DFT results

[optB88-vdW on rev-vdW-DF2 geometries] pristine Ir(111), ordered monolayer of the phosphonic acid C12H27O3P (R-PO(OH)2 → RPO3H* + ½ H2, R = dodecyl), 4.49 molecules per nm², 2 per cell (remark: not checked against measurements; noisy by about 0.05 eV): work function of the unfunctionalized surface = 5.77 eV
[rev-vdW-DF2] pristine Cu(111), ordered monolayer of the thiol C11H25NS (R-SH → RS* + ½ H2, R = 11-aminoundecyl), 3.64 molecules per nm², 1 per cell (remark: not checked against measurements): work function of the unfunctionalized surface = 5.07 eV
[BEEF-vdW on rev-vdW-DF2 geometries] bare Ag(111), ordered monolayer of the thiol C6H5F9S (R-SH → RS* + ½ H2, R = 1H,1H,2H,2H-perfluorohexyl), 2.32 molecules per nm², 1 per cell (remark: not checked against measurements): work function of the unfunctionalized surface = 4.65 eV
[rev-vdW-DF2] pristine W(110), ordered monolayer of the carboxylic acid C19H38O2 (R-COOH → RCOO* + ½ H2, R = octadecyl), 3.54 molecules per nm², 1 per cell (remark: not checked against measurements): work function of the unfunctionalized surface = 5.07 eV
[optB88-vdW on rev-vdW-DF2 geometries] pristine Mo(110), ordered monolayer of the phosphonic acid C10H6F17O3P (R-PO(OH)2 → RPO3* + H2, R = 1H,1H,2H,2H-perfluorodecyl), 2.38 molecules per nm², 1 per cell (remark: not checked against measurements; noisy by about 0.05 eV): work function of the unfunctionalized surface = 4.85 eV
[optB88-vdW on rev-vdW-DF2 geometries] bare TiN(100), ordered monolayer of the carboxylic acid C7H6O2 (R-COOH → RCOO* + ½ H2, R = phenyl), 3.2 molecules per nm², 2 per cell (remark: not checked against measurements; noisy by about 0.05 eV): work function of the unfunctionalized surface = 3.19 eV
[optB88-vdW on rev-vdW-DF2 geometries] pristine Co(0001), ordered monolayer of the phosphonic acid C11H25O3P (R-PO(OH)2 → RPO3H* + ½ H2, R = undecyl), 3.17 molecules per nm², 1 per cell (remark: not checked against measurements; noisy by about 0.05 eV): work function of the unfunctionalized surface = 5.24 eV
[optB88-vdW on rev-vdW-DF2 geometries] pristine Rh(111), ordered monolayer of the phosphonic acid C12H27O3P (R-PO(OH)2 → RPO3H* + ½ H2, R = dodecyl), 4.6 molecules per nm², 2 per cell (remark: not checked against measurements; noisy by about 0.05 eV): work function of the unfunctionalized surface = 5.47 eV